Computed values

Task: estimate the PBEsol result for the band of the umbrella of SiH3 bonded to Ge (one mode per cell) at the reacting site after the step SiH4(g) → SiH3* + H* (at the two atoms of one dimer (bare Ge and bare Ge)) on otherwise H-covered Si(001)-2×1 (2.4 nm² cell) (remark: not checked against measurements; the product may have lower forms).
Answer: out-of-plane IR intensity per cell 120 km/mol

Q: What does PBEsol give for the band of the bend of OH bonded to Si (mixed with the motion of the slab's own bonds; Si-O stretch of OH bonded to Si; 2 modes per cell) at the reacting site before the step O-H* + SiH2I2 → O-SiH2I* + HI on OH-terminated α-cristobalite SiO2(101) with 4.9 single Si-OH groups per nm² (1.6 nm² cell) (remark: not checked against measurements; rough, from few k-points)?
A: The infrared intensity per cell, sum of the two in-plane polarizations is 110 km/mol.